Calculated properties

We ran r²SCAN on the (Ag_{Zn}–In_{Zn}) defect complex in wurtzite ZnO (No. 186) (in the q = 0 charge state) (remark: such values missed their lab check, which had only other elements) and found that its Zn 2p binding energy shift relative to defect-free bulk in the initial-state approximation (single atom 3.6 Å from the defect centre) is -0.17 eV, its Zn 2p binding energy shift relative to defect-free bulk in the initial-state approximation (single atom 4.0 Å from the defect centre) is -0.16 eV, its initial-state Zn 2p core-level binding energy shift relative to the pristine crystal, averaged over 2 atoms at 4.2 Å from the defect center (lower value of 2 inequivalent site types at that distance) is -0.17 eV, its initial-state chemical shift of the zinc 2p binding energy, referenced to the perfect lattice, for the atom with the higher value of 2 distinct kinds lying 4.2 Å from the centre of the defect is 0.23 eV and its Zn 2p binding-energy shift from the defect-free crystal in the initial-state approximation (average of 2 atoms 4.6 Å from the defect center) is -0.15 eV. When an O atom (bonded to H and C, and to Ru of the surface; donating an H bond to O) of intact adsorbed 2,2,6,6-tetramethyl-3,5-heptanedione (enol) on Ru(0001) (clean surface) (at a coverage of 0.63/nm²) is calculated with PBEsol ΔSCF on r²SCAN+rVV10 geometries (remark: its lab check passed, but had no case like this), the BE(O 1s) relative to the Fermi edge with single-line experimental calibration is 532.07 eV. When a surface Si atom (bonded to 3 N, and to C of the adsorbate; 0.2 Å below the adsorbate-free surface's top heavy atom) beside intact adsorbed Pt(MeCp)Me3 on clean β-Si₃N₄(0001) slab (at a coverage of 0.67/nm²) is calculated with HSE06 ΔSCF on r²SCAN+rVV10 geometries (remark: its lab check passed, but had no case like this; the surface is metastable, as it has a lower form; partly dissociated, with a bond stretched by over 18%; at best metastable, as a reacted form is lower), the E_B(Si 2p3/2) (adsorbate-free surface E_vac = 0, calibrated to one experimental line) is 106.51 eV and the silicon 2p3/2 core-electron binding energy shift (ΔCEBE) from the same level in the substrate is -0.30 eV. We ran CCSD(T) with measured sublimation enthalpies and rev-vdW-DF2's formation energy of the solid on the reaction Al(CH3CH(CH2)CH3)3(g) + RuO4(g) → RuAl(s) + 3/2 CH3CH(CH3)CH3(g) + 3/2 CH3C(CH2)CH3(g) + 2 O2(g) and found that its enthalpy change of the reaction at 298 K is 0.85 eV. When La on Hf's site next to interstitial H in HfZrO4 (Pc) (polar orthorhombic phase, Hf and Zr in alternate (001) planes, charge 0, atom: O with 2 Zr at 2.13 to 2.23 Å, 1 Hf at 2.17 Å and 1 La at 2.45 Å, 2.4 Å from the defect) is calculated with PBEsol ΔSCF on r²SCAN geometries (remark: such values missed their lab check), the O 1s binding energy shift with respect to the corresponding site in the pristine bulk is -0.32 eV and the O 1s core-level binding energy shift relative to the average over O sites in the perfect crystal is -0.09 eV. When a nitrogen dangling bond with two Ga neighbours and one Al neighbour plus an added F atom, near the interface of Si₃N₄ grown on the polar faces of Al₀.₂₅Ga₀.₇₅N (in the Al₀.₂₅Ga₀.₇₅N, 1.0 Å away from interface 2 with Si₃N₄, nitrogen face (0001̄)) is calculated with HSE06 (remark: one site in one model; the passivant doesn't stay bonded at the defect; the defect moves or rebonds away from this site; its depth differs with its charge), the total spin moment in charge state 0 is 2 Bohr magnetons, the d(F–Si), shortest bond of the F atom, q = 0 is 1.668 Å, the net atomic charge on the F atom from IAO population analysis, charge state 0 is -0.55 e and the highest Hirshfeld atomic spin density, on N, q = 0 is 0.73 Bohr magnetons. We ran r²SCAN on a Snᵢ center in Ni₃Si (No. 221) (remark: not checked against measurements; a lower, disordered structure isn't counted; it pushes an atom of Ni off its site) and found that its E_sol(Sn) vs. bulk Sn is 5.28 eV. We ran RPBE//r²SCAN+rVV10 on the reaction Si2H6(g) + Cl* → SiH3* + SiH3Cl(g) (exchange with a surface group; the two bonds swap partners) at a surface Ge atom on Cl-terminated Ge(001)-(2×1) (2.56 nm² simulation cell) (remark: not checked against measurements) and found that its E_a (relative to the adsorbed state) is 2.63 eV, its apparent barrier referenced to separated reactants is 2.79 eV, its E_a,rev (from adsorbed products) is 2.40 eV and its overall energy barrier including desorption (largest rise from any state to a later one) is 2.79 eV. When V_Si near the nitrided SiO₂/4H-SiC interface on the polar faces (0.6 Å into the 4H-SiC from interface 1, the Si face, (0001), of 4H-SiC against nitrided SiO2, at a site bonded to 3 C + 1 N) is calculated with HSE06 (remark: one site in one model; the defect moves or rebonds away from this site; this method missed its lab check; includes rebonding), the mass-weighted atomic displacement on charge capture or emission, ΔQ (0/-2) is 12.4 amu^½ Å. We ran ωB97M-V//r²SCAN+rVV10 on AlMe2(OiPr) adsorbed on hydroxylated β-Ga2O3(010), with 5.8 terminal OH and 5.8 bridging OH per nm² (associative (non-dissociative) adsorption at 0.73 nm⁻²) (remark: not checked against measurements; counts from the monomer, though the vapour can be largely dimers; a bond of the surface opens) and found that its adsorption energy E_ads (negative = exothermic) is -2.21 eV. We ran optB88-vdW//rev-vdW-DF2 on the NiSi(010) surface step SiCl₃F(ad) → SiCl₂F(ad) + Cl(ad) (Ni/Si-terminated, cell edges b < a < c) (remark: the same calculation in rev-vdW-DF2 missed its lab check) and found that its transition-state energy relative to the adsorbed reactant is 0.64 eV and its transition-state level on the energy profile, with the gas-phase reactant as zero is 0.16 eV. We ran B3LYP-D4/C-PCM on the intermediate that forms as HCl cleaves the Al–N bond of an aqueous AlCl₂(H₂O)-NHAl(OH)₂(H₂O) cluster representing AlN (3 further explicit waters, etchant at 1 mol/L, its parts already together, a path on which the metal first binds the new group; at this point: with the bond whole and a new group other than water on the metal) and found that its interatomic distance r(Al-N) for the bond to the departing group is 1.974 Å. When the oxidative addition reaction Ir(CH₂CHCH₂)(CO)₂ + SiH₄ → IrH(CH₂CHCH₂)(SiH₃)(CO)₂ in the gas phase is calculated with PW6B95-D3(BJ)//ωB97X-D3(BJ) (remark: the same calculation in ωB97M-V missed its lab check on transition metals' reaction enthalpies), the ΔH_rxn at 298 K is -61.1 kJ mol⁻¹. We ran r²SCAN on r²SCAN+rVV10 geometries on an O atom (in C9H21O3Ti; bonded to C and Ti, and to Hf of the surface) of the adsorbed product of the step O-H* + Ti(OiPr)4 → O-Ti(OiPr)3* + iPrOH on hydroxyl-covered m-HfO₂(1̄11) with terminal OH at 2.3/nm², bridging OH at 2.3/nm² and H₂O at 2.3/nm² (at a coverage of 0.76/nm²) (remark: the product may have lower forms) and found that its net Bader charge of the oxygen atom in the ground state is -1.22 e, its final-state partial charge on O from Bader analysis, including the charge of the core hole is -0.74 e and its increase in the adsorbate's Bader electron population with the core hole (an overestimate of the charge transfer) is 0.24. When intact adsorbed HCHO on bare C54-TiSi2(001) (coverage 0.64 per nm²) is calculated with r²SCAN on r²SCAN+rVV10 geometries (remark: the thin slab distorts; the surface is metastable, as it has a lower form), the work function Φ of the adsorbate/substrate system is 3.72 eV. We ran HSE06 on r²SCAN+rVV10 geometries on layered hexagonal phase of GaN containing zinc at 8.33% and zirconium at 8.33% of the cation sites, constrained to stay flat (-2% biaxial strain relative to the wurtzite phase's (0001) plane, one Ga₄₀Zn₄Zr₄N₄₈ SQS cell) (remark: this method missed its lab check) and found that its computed band gap E_g (counting any defect levels) is 2.8 eV.